Computed values

compound & symmetry & case & theory & remark & result \\
\hline
Mg$_{2}$PN$_{3}$ & No. 36 & +2.4% biaxial strain in (100), no Poisson relaxation & r²SCAN & - & direction-averaged hole mass m$_{h}$ (harmonic mean) 1.196 m0; elastic strain energy 13.26 meV per atom; direction-averaged in-plane stress σ$_{ip}$ (positive for tension) 8.271 GPa \\
AuS$_{2}$Cl & No. 20 & uniaxial strain ε = -1% along [100] & rev-vdW-DF2 & doubtful & direction-averaged hole mass m$_{h}$ (harmonic mean) 0.726 m0 \\
C16Cl8N2 & P-1 & - & rVV10 & doubtful & direction-averaged hole mass m$_{h}$ (harmonic mean) 4.512 m0 \\
Na$_{2}$AgTlF$_{6}$ & No. 146 & (11$\bar{2}$0) in-plane biaxial strain of -1% & LDA & doubtful & direction-averaged hole mass m$_{h}$ (harmonic mean) 9.107 m0 \\
rutile stannic oxide & No. 136 & (100) in-plane biaxial strain of -1.5% & GGA-PBEsol & - & direction-averaged hole mass m$_{h}$ (harmonic mean) 1.692 m0; elastic strain energy 4.395 meV per atom; direction-averaged in-plane stress σ$_{ip}$ (positive for tension) -3.830 GPa \\
B$_{2}$PAs & No. 160 & - & GFN1-xTB (tight binding) & - & direction-averaged hole mass m$_{h}$ (harmonic mean) 0.216 m0 \\
Cu$_{3}$AgTiTe$_{4}$ & No. 23 & - & GLLB-SC & - & direction-averaged hole mass m$_{h}$ (harmonic mean) 1.050 m0 \\
hcp argon & - & pressure: 1 GPa & r2SCAN+D3(BJ) & doubtful: two programs disagree under rVV10 & direction-averaged hole mass m$_{h}$ (harmonic mean) 2.293 m0 \\